crystal	space group	case	functional	remark	result	measured
AlN(0001) with 0.75 ML NH2 + 0.25 ML NH3 on the surface Al atoms	-	reaction N-H* + RuO4 → N-RuO3(OH)*, 1.00 nm² supercell	r²SCAN+rVV10	the polar slab has an unscreened field	transition-state Bader charge of the reacting N atom -1.54 e; transition-state Bader charge of the reacting H atom 0.56 e; transition-state Bader charge of the reacting Ru atom 2.31 e; transition-state Bader charge of the reacting O atom -0.93 e	-
amorphous mixed oxide of indium, gallium and zinc in the atomic proportions 5:1:3	-	Zn atom (bonded to 4 O; 3.74 Å from the defect) at interstitial H (charge +1; as a hydroxyl; nearest metals Zn at 2.3 Å, In at 2.6 Å, In at 2.7 Å, In at 2.8 Å and In at 2.9 Å)	LAK on r²SCAN geometries	such values missed their lab check; a learned potential made the glass; the sign means little, as η is near 1	nuclear quadrupole coupling constant C_Q of ⁶⁷Zn 24.2 MHz	-
N5Ta4	I4/m	-	r²SCAN	-	lattice constant a 6.864 angstrom; c-axis length 4.267 angstrom	a = 6.84, c = 4.241 Å (tetragonal)
amorphous mixed oxide of indium, gallium and zinc in the atomic proportions 3:1:1	-	O atom (neighbours In at 2.04 Å (which has 4 O), In at 2.20 Å (5 O), In at 2.36 Å (5 O), In at 2.47 Å (6 O); 2.14 Å from the defect) at an O vacancy (charge +1; the missing O was bonded to 2 In and 1 Ga; nearest metals In at 1.7 Å, Ga at 2.0 Å, In at 2.3 Å, In at 3.0 Å and In at 3.4 Å)	HSE06 on r²SCAN geometries	not checked against measurements; a learned potential made the glass; it may ionize in a larger cell; this form is never the stable one in HSE06	¹⁷O isotropic hfcc -70.8 MHz; smallest-magnitude principal value of the ¹⁷O hyperfine tensor -62.1 MHz; intermediate-magnitude principal value of the ¹⁷O hyperfine tensor -62.3 MHz; largest-magnitude ¹⁷O A-tensor principal component -88.0 MHz	-
reaction AlH3I* + Cu* → AlH2I* + CuH* on Cu(111)	-	-	rev-vdW-DF2	this method puts whole depositions too far uphill; a bond is so stretched that an adsorbate may be little more than its pieces	ΔEr (each adsorbed species calculated separately) 0.01 eV	-
Al7GaN8	Cm	Ni_Ga, ordered alloy	r²SCAN	-	Q_Bader(Ni), q = +2 1.20 e; Q_Bader(Ni), q = +1 1.20 e; Q_Bader(Ni), q = 0 1.19 e; Q_Bader(Ni), q = -1 1.01 e; Q_Bader(Ni), q = -2 0.55 e	-
the gas-phase dissociation HfF4(OH2) → HfF3(OH2) + F	-	-	PBE0-D3(BJ)//ωB97X-D3(BJ)	not checked against measurements	bond dissociation energy at 0 K 6.82 eV	-
4H-CSi	-	nearest-neighbor O_i–B_C pair, 4H polytype, charge 0, spin 1/2, on the hexagonal site of C, about Cs symmetry, nucleus: Si with 1 O at 1.63 Å and 3 C at 1.85 Å, 2.68 Å from the atom with the most spin	DD-PBE0 on HSE06 geometries	this charge is never the stable one; the isotropic part lacks core polarization	²⁹Si isotropic hf coupling (Axx + Ayy + Azz)/3 -58.9 MHz; axial component b of the ²⁹Si hyperfine tensor (A∥ = a + 2b) -5.04 MHz	-
substitutional hydrogen on an oxygen site, H_O, in amorphous indium gallium zinc oxide (In:Ga:Zn = 2:1:1)	-	two H–In bonds (1.82 Å, 2.07 Å), first O neighbour of H at 2.61 Å, defect in the -1 charge state	r²SCAN	a learned potential made the glass; this method's wavenumbers just missed their lab check	highest hydrogen mode frequency, harmonic 1464 cm^-1; q_Bader(H) -0.42 e	-
*Si2H6 + *Br → *SiH3SiH2 + *HBr on MoSi2(10-11) (hexagonal, Si-terminated)	-	-	harmonic transition-state theory on r²SCAN+rVV10//rev-vdW-DF2	the same calculation in rev-vdW-DF2 missed its lab check on barriers; the surface itself rearranges	log10 of the forward reaction rate per site in s⁻¹ at unit coverages and 200 °C -4.9; log10 of the forward reaction rate per site in s⁻¹ at unit coverages and 300 °C -2.0; log10 of the forward reaction rate per site in s⁻¹ at unit coverages and 400 °C 0.1	-
scission of surface-bound CNH2 into surface-bound NH2 and a carbon adatom on the Si termination of NbSi2(10-12)	-	-	r²SCAN+rVV10//rev-vdW-DF2	the same calculation in rev-vdW-DF2 missed its lab check; the surface itself rearranges	reaction barrier measured from the adsorbed reactant 1.18 eV	-
aqueous conversion of [VOF2(H2O)3] (distorted octahedral, doublet) to [VOF2(H2O)2] (trigonal bipyramidal, doublet)	-	atom balance closed with H2O(liq)	ωB97M-V/SMD//B3LYP-D4 with no outer waters	not checked against measurements	ΔG⦵ at 25 °C -7.9 kJ mol⁻¹	-
C	Fd-3m	Be on C's site, charge -2, no free-carrier scattering	HSE06 (partly with r²SCAN force constants) + T-matrix and Boltzmann transport	the same calculation in r2SCAN missed its lab check on dopants that give free carriers; from a small supercell, whose images affect the defect strongly	concentration of defects at which the phonon thermal conductivity at 300 K falls by 10% 8.9e+18 cm⁻³; concentration of defects at which the phonon thermal conductivity at 300 K falls by 50% 1.6e+20 cm⁻³	-
HCHO surface species on a CoSi2(111) slab with silicon termination	-	-	optB88-vdW//rev-vdW-DF2	the same calculation in rev-vdW-DF2 missed its lab check on binding energies	adsorption Gibbs free energy ΔG_ads(T, p) at T = 200 °C and p = 10 Pa, harmonic approximation 0.11 eV; adsorption Gibbs free energy ΔG_ads(T, p) at T = 300 °C and p = 10 Pa, harmonic approximation 0.37 eV; adsorption Gibbs free energy ΔG_ads(T, p) at T = 400 °C and p = 10 Pa, harmonic approximation 0.63 eV	-
gadolinium-doped tetragonal ZrO2 (space group P42/nmc) with Gd on 12.5% of its cation sites and compensating vacancies on 3.12% of its O sites	-	-2% biaxial strain relative to the polar phase's (001) plane, lowest-energy orientation for this phase, one Zr28Gd4O62 SQS cell	HSE06 on r²SCAN+rVV10 geometries	not checked against measurements; 4f levels left out	calculated VBM–CBM gap (counting any defect levels) 5.52 eV	-
gaseous W(SiH3O)2Cl2	-	-	ωB97M-V//ωB97X-D3(BJ)	strong spin-orbit coupling is left out	energy of the singlet state with respect to the triplet state 5.9 kJ mol⁻¹	-
amorphous InGaZnO4 (cooled at 3 K/ps)	-	In atom (bonded to 5 O; 3.97 Å from the defect) at an O vacancy (charge 0; the missing O was bonded to 1 In, 1 Ga and 2 Zn; nearest metals Zn at 1.4 Å, Zn at 1.7 Å, In at 2.3 Å, Ga at 2.7 Å and Ga at 3.1 Å)	r²SCAN	not checked against measurements; a learned potential made the glass; includes a lasting rearrangement of the glass; with the core hole its sign may differ	initial-state chemical shift of the In 1s binding energy from its mean in the defect-free film -0.23 eV; defect-induced initial-state shift in the In 1s binding energy of the same atom -0.17 eV	-
bare W(110) surface	-	reaction MoO2Cl2 → MoO2Cl* + Cl* at a full inhibitor layer of acetylacetone (enol) (bound by Hacac → C5H7O2* + ½ H2; 2.7 per nm²), 1.48 nm² supercell, gas pressure 10 Pa	transition-state theory on r²SCAN+rVV10	not checked against measurements; from a constrained structure, not a true saddle; the top may be a constrained point on the way into the layer; with estimated vibrations	log10 of the prefactor of the reaction from the adsorbed state in s⁻¹ at 400 °C 12.2; log10 of the surface reaction rate constant relative to the adsorbed state, k in s⁻¹, T = 400 °C 6.8	-
amorphous HfO2 with 6.7 OH per 100 Å² of surface	-	tetrakis(dimethylamido)hafnium adsorbed on a full inhibitor layer of butylphosphonic acid (bound by BuPO3H2 + OH* → PC4H10O3* + H2O; 3.3 per nm²), 1.19 nm² supercell	transition-state theory on HSE06-D3(BJ)//r²SCAN+rVV10	not checked against measurements; one patch of a glass that a learned potential made; with estimated vibrations	Arrhenius activation energy of molecular desorption at 250 °C 0.68 eV; log10 k_des (k_des in s⁻¹) for desorption of the intact molecule at 150 °C 10.9; log10 k_des (k_des in s⁻¹) for desorption of the intact molecule at 250 °C 12.5	-
gaseous CaBr	-	name: calcium monobromide	binary-encounter-Bethe (BEB) theory on Hartree-Fock orbitals with an ωB97M-V threshold	not checked against measurements	electron-impact ionisation rate coefficient for Maxwellian electrons at kT = 2 eV 2.8e-15 m³/s; electron-impact ionisation rate coefficient for Maxwellian electrons at kT = 3 eV 1.1e-14 m³/s; electron-impact ionisation rate coefficient for Maxwellian electrons at kT = 5 eV 3.7e-14 m³/s; electron-impact ionisation rate coefficient for Maxwellian electrons at kT = 10 eV 1.1e-13 m³/s	-
zinc-blende GeSi	-	nearest-neighbor Vac_Si–Vac_Ge pair, an ordered alloy, charge -1, spin 1/2, about C1 symmetry, nucleus: Si with 4 Ge at 2.39 to 2.42 Å, 2.39 Å from the atom with the most spin	r²SCAN on HSE06 geometries	the ground state is unsure; sensitive to the k-mesh	spin-up minus spin-down electron count in the atom's Voronoi cell 0.039 electrons	-
product complex of the gas-phase protolysis RuCp2 + N2H4 → Ru(NH2NH)Cp + CpH	-	spin-zero state	ωB97X-D3(BJ)	-	interatomic distance R(Ru-C) for the bond cleaved during the reaction 2.13 angstrom; Mayer bond order (MBO) of the Ru–C bond cleaved during the reaction 1.40; interatomic distance R(H-N) for the bond cleaved during the reaction 2.42 angstrom; Mayer bond order (MBO) of the H–N bond cleaved during the reaction 0.00; distance between the Ru and N atoms that become bonded in the reaction 2.05 angstrom; ruthenium-nitrogen bond order from Mayer analysis for the bond that the reaction forms 1.25	-
bare Si0.5Ge0.5(100), with buckled dimers (p(2×2)) versus amorphous SiO2 with 4.1 OH per nm²	-	initial uptake of SiCl4 with no inhibitor, precursor at 10 Pa	transition-state theory on optB88-vdW//r²SCAN+rVV10 (no better than guessing on published processes)	r2SCAN+rVV10 missed its lab check on sticking probabilities; first steps on ideal surfaces, not a film's selectivity; one patch of a glass that a learned potential made; the reference surface relaxed to a lower form; the slab has a lower form; this approach missed its lab check on selectivity; uptake on bare SiGe is rough	log10 of the uptake rate on bare SiGe over that on SiO2 (400 °C) 5.4	-
bilayer of α-In2Se3-type Ga2Se3 (fourfold side down) in AbBcA BcCaB stacking	-	sites labeled bottom to top, uppercase for anions and lowercase for cations	optB86b-vdW	not checked against measurements; rough, as the gap is nearly or fully closed	valence band maximum with respect to the top-surface vacuum level -6.139 eV; conduction band edge Ec relative to the vacuum level on the upper side -6.081 eV	-